{"formula": "CuSn4", "sg": "Ccce", "case": "-2% uniaxial strain along [010]", "xc": "PBEsol", "lattice parameter a [Å]": 6.324, "unit cell dimension b [Å]": 11.58, "c lattice constant [Å]": 6.321, "volumetric mass density [g/cc]": 7.722, "mean nearest-neighbour (NN) spacing [Å]": 2.746, "shortest Sn nearest-neighbour distance [Å]": 2.746}
{"formula": "RuFe6", "sg": "C2/m", "case": "-1.5% uniaxial strain along [010]", "xc": "LDA", "magnetic moment per atom [Bohr magnetons per atom]": 1.97}
{"formula": "ScB5P6", "sg": "Amm2", "xc": "PBE+D3(BJ)", "volumetric mass density [g/cc]": 2.550, "mean nearest-neighbour (NN) spacing [Å]": 1.900, "lattice parameter a [Å]": 6.224, "unit cell dimension b [Å]": 3.245, "c lattice constant [Å]": 18.36, "Sc-site bond length averaged over the 3 nearest neighbours [Å]": 2.329}
{"formula": "rhombohedral Bi2Se3", "sg": "R-3m", "case": "at 1.5 GPa", "xc": "PBE+D3(BJ)", "minimum optical phonon frequency ω_min at the Γ point (imaginary modes negative) [cm⁻¹]": 46.17}
{"formula": "Ni3Fe", "sg": "Pmmn", "case": "+1% biaxial strain in the (001) plane", "xc": "WC", "electronic DOS in a window of about ±0.2 eV centered on the Fermi energy [states/eV per atom]": 0.915, "degree of spin polarisation around EF [%]": -64.49, "largest on-site spin moment [Bohr magnetons]": 2.888, "lab value": "unstrained Fe0.25Ni0.75 (Pm-3m): ordered moment = 3.1 μB (single crystal, for Fe, 300 K, atomically ordered, neutron scattering)"}
{"formula": "AgBi2", "sg": "P6/mmm", "xc": "PBE", "electronic DOS in a window of about ±0.2 eV centered on the Fermi energy [states/eV per atom]": 0.454, "mean magnitude of the group velocity on the Fermi surface [10⁵ m/s]": 9.032}
{"formula": "Bi2Se2Te", "case": "2D slab, -2% biaxial strain in its plane", "xc": "MACE-MPA-0+D3(BJ) (machine-learned potential)", "minimum optical phonon frequency ω_min at the Γ point (imaginary modes negative) [cm⁻¹]": 40.81}
{"formula": "LaLuAl2O6", "sg": "R32", "xc": "HSE06@PBE", "computed E_gap [eV]": 7.06}
{"formula": "TaPtSe4", "sg": "P2/m", "xc": "PBE+D3(BJ)", "ΔEf [eV/atom]": -0.44}
{"formula": "BaCaHf2O6", "sg": "P4/mmm", "case": "at 3 GPa", "xc": "PET-MAD-S 1.6 (machine-learned potential)", "average volume per atom [Å3/atom]": 13.8}
{"formula": "In2GaSbAs2", "sg": "P3m1", "xc": "PET-OMAD-S (machine-learned potential)", "average volume per atom [Å3/atom]": 28.5}
{"formula": "In4B2P5As", "sg": "Pm", "xc": "PBE", "volumetric mass density [g/cc]": 4.664, "mean nearest-neighbour (NN) spacing [Å]": 2.260, "lattice parameter a [Å]": 5.666, "unit cell dimension b [Å]": 3.826, "c lattice constant [Å]": 11.67, "lattice parameter β (conventional cell) [degrees]": 90.19}